Computed values

1. Sr2Mn2CuAs3 (P63/mmc): HSE theoretical minimum vertical gap between the valence and conduction bands 1.48 eV
2. 1T-cobalt ditelluride: linear response in PBEsol EPC constant λ 0.48
3. BaBi (P6<sub>3</sub>/mmc): GGA-PBE wavenumber of the lowest optical phonon at the Γ point -71 1/cm, highest Γ-point phonon frequency without LO–TO splitting 91 1/cm
4. LiCoF<sub>4</sub> (Cmmm): a learned potential, harmonic, on a structure that the potential relaxed and DFT didn't minimum optical mode frequency at Γ from a machine-learning force field (MLFF, imaginary modes negative) 78 1/cm, highest Γ-point phonon frequency without LO-TO splitting (machine-learning potential) 583 1/cm, lowest phonon frequency at cell-doubling wavevectors from a machine-learning potential (negative if imaginary) 81 1/cm, MLIP minimum phonon frequency ω<sub>min</sub> (negative if imaginary, otherwise 0) 0 1/cm, phonon ω<sub>max</sub> (MLIP) 672 1/cm, average vibrational frequency calculated with a machine-learned force field 310 1/cm